Formula  System  Method  Remark  Energy with respect to surface-adsorbed H [eV]
subsurface H interstitial in Rh(100)  6 H adatoms per cell (10.4 nm⁻²), the most weakly bound one moved to its preferred subsurface site no deeper than 2.15 Å while the rest remain adsorbed  rev-vdW-DF2  this method missed its lab check on pure metals  0.88